La4Se3S (Pm-3m) by HSE06 → calculated band gap 0.00 eV
cubic MgZrCuAg intermetallic (F-43m, cubic) by SevenNet-0 (machine-learned potential) → lowest optical-branch frequency at the BZ center (negative for an imaginary mode) 94.91 cm⁻¹
orthorhombic Ru3PtAl4 intermetallic (Pmmm, orthorhombic) by HSE12s → calculated band gap 0.00 eV
W2N (P63/mmc) by HSE06 (remark: without LO-TO splitting) → maximum zone-center phonon frequency (no LO-TO splitting) 604 cm⁻¹
In4Te3S (Pm) by r2SCAN (remark: doubtful: it relaxed to a cell whose proportions differ from the given one's by over 8%) → formation energy per atom -0.46 eV per atom
tetragonal Zr4CoPd intermetallic (P4/mmm, tetragonal) by EAM (force field) → K_0 123 GPa
cubic Ta6PtSn intermetallic (Pm-3, cubic) by HSE06 → calculated band gap 0.00 eV
tetragonal NbMoN (niobium molybdenum nitride) (P4/nmm, tetragonal) by LDA → DOS within ~0.2 eV of E_F 0.304 states/eV per atom
beta-WB (Cmcm, orthorhombic), -1.2% uniaxial strain along [010] by HISS (remark: without LO-TO splitting) → maximum zone-center phonon frequency (no LO-TO splitting) 680 cm⁻¹
tetragonal Sr2CaZn intermetallic (P4mm, tetragonal) by PBEsol → formation energy per atom -0.08 eV per atom
ZrSi3CGe3 (Amm2) by PET-OMAD-S (machine-learned potential) → lowest optical-branch frequency at the BZ center (negative for an imaginary mode) -75.05 cm⁻¹
monoclinic YTaO4 (yttrium tantalum oxide) (C2/m, monoclinic) by PBEsol → Debye characteristic temperature from elastic data 342.9 K